First-principles data

formula, space group, case, functional, remark, result
In3Ni2, No. 164, -, LAK, -, average DOS within approximately ±0.4 eV of the Fermi level 0.311 states/eV per atom
V4TaZr, No. 51, "(2,2) superlattice", DFT-HSE06, doubtful: this method may have relaxed the cell to another structure than the given one, average DOS within approximately ±0.4 eV of the Fermi level 0.988 states/eV per atom; VRH shear modulus G 40.74 GPa; Hill-averaged Young's modulus 113.5 GPa